First-principles data

In₃AsSb₂ (space group No. 119), (100) facet, 9.0 Å film by HSE06+D3(BJ) -> ionization potential 5.0 eV
wurtzite GaP (space group No. 186), (112̄0) facet, 7.8 Å film by HSE06@PBE -> ionization potential 6.0 eV; vs expt.: GaP (F-43m): ionisation energy 6.01 eV
GaSe, neutral Se-site vacancy in a sheet, 36-atom cell by DFT (PBEsol) -> ionization potential 5.5 eV
WMoO₆ (space group No. 6), two-dimensional crystal, 2 layers by PBE0@PBE (remark: doubtful) -> ionization potential 9.2 eV
Mg₂SnSiN₄ (space group No. 82), (100) facet, 9.5 Å film by PBE+D3 -> ionization potential 5.1 eV
Cd2ZnTe3 (space group P3m1), (11-20) surface, 9.0 Å film by DFT (PBEsol) -> ionization potential 5.3 eV
Bi2Te3 (space group R-3m), sheet, 3 layers by PBE+D4 -> ionization potential 4.1 eV; vs expt.: Bi2Te3 (R-3m): ionisation energy 5.3 eV (photoemission threshold)
matlockite-type BaFCl (space group No. 129), (100) facet, 8.9 Å film by HSE06@PBE -> ionization potential 7.4 eV